Calculated properties

An In atom (neighbours O at 2.10, 2.15, 2.18, 2.18, 2.25 and 2.39 Å; nearest metal Ga at 3.07 Å; 4.1 Å from the defect) at an O vacancy with one H 6.0 Å away (charge 0; as H on metal; the missing O was bonded to 1 In and 2 Ga; the metals nearest to the vacant site are In at 2.0 Å, Zn at 2.2 Å, Ga at 2.5 Å, Ga at 3.0 Å and In at 3.1 Å) in amorphous In-Ga-Zn-O (In:Ga:Zn = 2:3:1) was studied in DFT-r2SCAN (remark: a learned potential made the glass; this form is never the stable one in HSE06), where its net s spin on the atom (in its PAW sphere) equals 0.008 electrons, its net p spin on the atom (in its PAW sphere) equals 0.004 electrons and its net d spin on the atom (in its PAW sphere) equals 0.001 electrons. The H interstitial (H_{i}) in cuprite (Cu2O) (spin magnetic moments of 0 and 1 μB in charge states +1 and 0, respectively, metastable in charge state +1) was studied in HISS (remark: such values missed their lab check), where its relaxation energy (charge +1, from the geometry of charge 0) equals 0.14 eV, its Huang Rhys factor (charge +1, from the geometry of charge 0) equals 5.2, its effective phonon energy (charge +1, along the +1/0 configuration coordinate) equals 22 meV, its relaxation energy (charge 0, from the geometry of charge +1) equals 0.17 eV, its Huang Rhys factor (charge 0, from the geometry of charge +1) equals 6.3 and its effective phonon energy (charge 0, along the +1/0 configuration coordinate) equals 23 meV. monoclinic P21/c Hf0.5Zr0.5O2 co-doped with Ga (3.12%) and P (3.12%) on the cation sublattice (zero stress, one Hf15Zr15GaPO64 special quasirandom structure (SQS)) was studied in r2SCAN+rVV10 (remark: not checked against measurements), where its shortest edge of the pseudocubic cell equals 5.125 Å, its middle edge of the pseudocubic cell equals 5.145 Å and its longest edge of the pseudocubic cell equals 5.344 Å. Within binary-encounter-Bethe (BEB) theory on G0W0 levels//ωB97X-D3(BJ), gaseous WBr5 (name: tungsten pentabromide) (remark: not checked against measurements) is found to have an electron-impact ionization rate coefficient (Maxwellian electrons, kT = 2 eV) of 1e-15 m³/s, an electron-impact ionization rate coefficient (Maxwellian electrons, kT = 3 eV) of 8e-15 m³/s, an electron-impact ionization rate coefficient (Maxwellian electrons, kT = 5 eV) of 4.8e-14 m³/s and an electron-impact ionization rate coefficient (Maxwellian electrons, kT = 10 eV) of 2.2e-13 m³/s. Within r2SCAN+rVV10//rev-vdW-DF2, cyclo[CH(O)CHCH2CH2CHCH]* + O* → cyclo[CH(O)CHCHCH2CHCH]* + OH* on Ir(100) (remark: not checked against measurements) is found to have a reaction energy (each species adsorbed separately) of -0.70 eV. C on Si's site next to Mg on Si's site in 4H-SiC in P63mc (4H polytype, charge 0, spin 1, on the hexagonal site of Si and the quasi-cubic site of Si, about C1 symmetry, nucleus: C with 3 Si at 1.85 to 1.86 Å, with the most spin) was studied in r2SCAN on HSE06 geometries (remark: the ground state is unsure), where its net spin on the atom (in its Voronoi cell) equals 0.726 electrons. Within RPBE on rescaled rev-vdW-DF2 geometries, atomic B on the Si-terminated MnP-type RhSi(011) surface (axis order b < a < c, 1.3 nm⁻² of B, ground-state site) (remark: the same calculation in rev-vdW-DF2 missed its lab check on pure metals) is found to have an adsorption energy (B taken from gaseous BH3 minus 3/2 H2, negative if exothermic) of 0.20 eV. Within harmonic transition-state theory on rev-vdW-DF2, the ZrF2* → ZrF* + F* step on ZrSi2(021) with Si termination and axes c < a < b (remark: this method missed its lab check on barriers) is found to have a log10 of the forward rate constant in s⁻¹ (200 °C) of 4.0, a log10 of the forward rate constant in s⁻¹ (300 °C) of 5.5, a log10 of the forward rate constant in s⁻¹ (400 °C) of 6.6 and a log10 of the backward rate constant in s⁻¹ (300 °C, per site at unit coverages) of 7.8. Co replacing Ga (Co_{Ga}) in ZnGaInO4 in P2/m (Ga and Zn ordered in rows, charge -1, spin 3/2, about Cs symmetry, nucleus: Co with 5 O at 2.00 to 2.26 Å, part of the defect and with the most spin) was studied in DD-PBE0 on HSE06 geometries, where its net spin on the atom (in its Voronoi cell) equals 2.741 electrons. Within PBEsol on r2SCAN geometries, an added Re atom in a-TiB2 (geometry-optimized from the largest cavities, site average) (remark: not checked against measurements; a learned potential made the glass; the glass settled further at some sites) is found to have a solution energy (against bulk Re) of -0.50 eV. Within G0W0@ωB97X-D3(BJ)//ωB97X-D3(BJ), gaseous cod (name: 1,5-cyclooctadiene) is found to have a binding energy of occupied level 1 (counted from the highest, with levels of like energy grouped) of 9.2 eV, a binding energy of occupied level 2 (counted from the highest, with levels of like energy grouped) of 11.3 eV, a binding energy of occupied level 3 (counted from the highest, with levels of like energy grouped) of 11.5 eV, a binding energy of occupied level 4 (counted from the highest, with levels of like energy grouped) of 11.9 eV, a binding energy of occupied level 5 (counted from the highest, with levels of like energy grouped) of 12.7 eV and a binding energy of occupied level 6 (counted from the highest, with levels of like energy grouped) of 13.1 eV. S_O near the a-HfO2/monolayer WS2 interface (3-coordinated site (all Hf) in amorphous HfO2, 3.0 Å away from interface 1) was studied in HSE06+D3(BJ) (remark: one site in one model; one charge is only metastable; includes a wider rearrangement of the stack; this method missed its lab check), where its transition level above valence band of monolayer WS2 (+1/0) equals -0.23 eV, its transition level below conduction band of monolayer WS2 (+1/0) equals 2.30 eV, its transition level above valence band of amorphous HfO2 (+1/0) equals 1.05 eV and its transition level below conduction band of amorphous HfO2 (+1/0) equals 4.50 eV. Within LAK on r2SCAN geometries, an O atom (bonded to 4 In at 2.15 to 2.26 Å) in indium gallium oxide (amorphous, 3 In per 1 Ga) (melt-quench model no. 5, without defects) (remark: such values missed their lab check; a learned potential made the glass) is found to have a quadrupole coupling C_Q of ¹⁷O of 1.74 MHz. N on O's site with added H near the interface of amorphous Al2O3 on β-Ga2O3(-201) (1.1 Å into β-Ga2O3 from interface 1) was studied in DFT-r2SCAN (remark: one site in one model; the passivant doesn't stay bonded at the defect; includes a wider rearrangement of the stack; the same calculation in HSE06 missed its lab check), where its transition level above valence band of β-Ga2O3 (+2/0) equals 0.66 eV. Within r2SCAN on a learned potential's geometries, an excess oxygen atom in a-Ti60Ni40 (ensemble average over cells) (remark: a learned potential made the glass) is found to have a mean hop length along the easiest endless path of 1.5 Å. Within r2SCAN ΔSCF on r2SCAN+rVV10 geometries, a surface Ta atom (bonded to 5 N and H; 0.7 Å below the adsorbate-free surface's top heavy atom) beside intact adsorbed Ta(NMe2)5 on structurally distorted (100)-oriented cubic TaN with a bare surface (areal coverage of 0.65 per square nanometer) (remark: its lab check passed, but had no case like this; the thin slab distorts; the surface is metastable, as it has a lower form; partly dissociated, with a bond stretched by over 18%; the slab is probably too thin, so it may be 0.4 eV off) is found to have a core-level Ta 4f7/2 binding-energy shift (relative to the substrate's own line) of -0.06 eV, an initial-state part of the Ta 4f7/2 shift (relative to the substrate's own line) of -0.23 eV and a final-state (screening) part of the Ta 4f7/2 shift (relative to the substrate's own line) of 0.17 eV.